formula; case; theory; remark; result
NH on Al₃Sc(111) with mixed Al/Sc termination; slab cell with a surface area of 1.16 nm²; optB88-vdW//rev-vdW-DF2; "not checked against measurements; the surface itself rearranges"; average formation energy per adsorbed species at 13.8 per square nanometre, relative to NH₃ and H₂ in the gas phase -1.19 eV
an adlayer of CHC on Ir(111); 1.03 nm² cell; rev-vdW-DF2; the surface itself rearranges; "average formation energy per adsorbed species at 4.8 per square nanometre, relative to CH₄ and H₂ in the gas phase 2.75 eV; average formation energy per adsorbed species at 5.8 per square nanometre, relative to CH₄ and H₂ in the gas phase 2.85 eV; average formation energy per adsorbed species at 6.8 per square nanometre, relative to CH₄ and H₂ in the gas phase 3.04 eV; average formation energy per adsorbed species at 8.7 per square nanometre, relative to CH₄ and H₂ in the gas phase 3.34 eV"
adlayer of Cp on Al-terminated γ-TiAl(110); slab cell with a surface area of 1.83 nm²; optB88-vdW//rev-vdW-DF2; not checked against measurements; "average formation energy per adsorbed species at 0.5 per square nanometre, relative to CH₄ and H₂ in the gas phase 5.22 eV; average formation energy per adsorbed species at 1.1 per square nanometre, relative to CH₄ and H₂ in the gas phase 5.21 eV; average formation energy per adsorbed species at 1.6 per square nanometre, relative to CH₄ and H₂ in the gas phase 5.20 eV; average formation energy per adsorbed species at 2.2 per square nanometre, relative to CH₄ and H₂ in the gas phase 5.19 eV; average formation energy per adsorbed species at 2.7 per square nanometre, relative to CH₄ and H₂ in the gas phase 5.33 eV; average formation energy per adsorbed species at 3.3 per square nanometre, relative to CH₄ and H₂ in the gas phase 5.41 eV"
adlayer of MeCp on Si-terminated PtSi(011) (axes b < a < c); slab cell with a surface area of 1.58 nm²; optB88-vdW//rev-vdW-DF2; not checked against measurements; "average formation energy per adsorbed species at 0.6 per square nanometre, relative to CH₄ and H₂ in the gas phase 5.12 eV; average formation energy per adsorbed species at 1.3 per square nanometre, relative to CH₄ and H₂ in the gas phase 5.10 eV; average formation energy per adsorbed species at 1.9 per square nanometre, relative to CH₄ and H₂ in the gas phase 5.12 eV; average formation energy per adsorbed species at 2.5 per square nanometre, relative to CH₄ and H₂ in the gas phase 5.13 eV; average formation energy per adsorbed species at 3.2 per square nanometre, relative to CH₄ and H₂ in the gas phase 5.29 eV; average formation energy per adsorbed species at 5.1 per square nanometre, relative to CH₄ and H₂ in the gas phase 5.55 eV"
N(CH₃)₂ on CoAl(110) with mixed Al/Co termination; slab cell with a surface area of 0.91 nm²; optB88-vdW//rev-vdW-DF2; "not checked against measurements; the surface itself rearranges; at best metastable in rev-vdW-DF2; a forced packing, past saturation"; E_f/adsorbate (mean) at 8.8 per nm², gas references CH₄, NH₃ and H₂ 3.70 eV
an adlayer of CH3C on Si-terminated tetragonal WSi2(112); 1.24 nm² cell; r²SCAN+rVV10//rev-vdW-DF2; not checked against measurements; "average formation energy per adsorbed species at 0.8 per square nanometre, relative to CH₄ and H₂ in the gas phase 1.51 eV; average formation energy per adsorbed species at 3.2 per square nanometre, relative to CH₄ and H₂ in the gas phase 1.58 eV; average formation energy per adsorbed species at 4.8 per square nanometre, relative to CH₄ and H₂ in the gas phase 1.78 eV"
C5H4Et adsorbed on Ru(101̄1); slab cell with a surface area of 1.59 nm²; r²SCAN+rVV10//rev-vdW-DF2; "not checked against measurements; a forced packing, past saturation"; average formation energy per adsorbed species at 4.4 per square nanometre, relative to CH₄ and H₂ in the gas phase 7.12 eV
an adlayer of NH2 on Si-terminated ZrSi2(021) (axes c < a < b); 0.92 nm² cell; optB88-vdW//rev-vdW-DF2; "not checked against measurements; the surface itself rearranges; at best metastable in rev-vdW-DF2; may be far too high, as forms that rebuild the surface were set aside"; average formation energy per adsorbed species at 15.3 per square nanometre, relative to NH₃ and H₂ in the gas phase -0.25 eV
adlayer of RuCp on Al-terminated RuAl(100); slab cell with a surface area of 1.61 nm²; optB88-vdW//rev-vdW-DF2; "not checked against measurements; a forced packing, past saturation"; E_form per adsorbate (mean, 5.0 nm⁻², reference states Ru(s), CH₄(g), H₂(g)) 5.70 eV
SiCl adlayer on the Si-terminated (101̄1) surface of hexagonal MoSi₂; slab cell with a surface area of 1.07 nm²; optB88-vdW//rev-vdW-DF2; "not checked against measurements; at best metastable in rev-vdW-DF2"; E_f/adsorbate (mean) at 11.2 per nm², gas references SiH₄, HCl and H₂ -0.79 eV
an adlayer of SiH3 on Si-terminated C54-TiSi2(111); 1.36 nm² cell; r²SCAN+rVV10//rev-vdW-DF2; "not checked against measurements; the surface itself rearranges; lies above a mixture of thinner and denser layers in rev-vdW-DF2"; average formation energy per adsorbed species at 7.3 per square nanometre, relative to SiH₄ and H₂ in the gas phase -0.29 eV
SiCl/Cu(111); slab cell with a surface area of 0.9 nm²; rev-vdW-DF2; -; "E_f/adsorbate (mean) at 1.1 per nm², gas references SiH₄, HCl and H₂ -1.03 eV; E_f/adsorbate (mean) at 3.3 per nm², gas references SiH₄, HCl and H₂ -1.32 eV; E_f/adsorbate (mean) at 4.4 per nm², gas references SiH₄, HCl and H₂ -1.32 eV; E_f/adsorbate (mean) at 5.5 per nm², gas references SiH₄, HCl and H₂ -1.33 eV; E_f/adsorbate (mean) at 6.7 per nm², gas references SiH₄, HCl and H₂ -1.29 eV; E_f/adsorbate (mean) at 10.0 per nm², gas references SiH₄, HCl and H₂ -1.10 eV"